First-principles data

compound  symmetry  functional  result  experimental value
calcium pyroniobate  Fd-3m, #227  DFT (r2SCAN)  calculated energy band gap 1.98 eV  Ca2Nb2O7 (phase not stated): band gap = 4.3 eV (powder)
sodium lanthanum oxide  I4<sub>1</sub>/amd, #141  hybrid DFT (HSE06)  calculated direct band gap 4.55 eV; density ρ 4.91 g/cm^3  -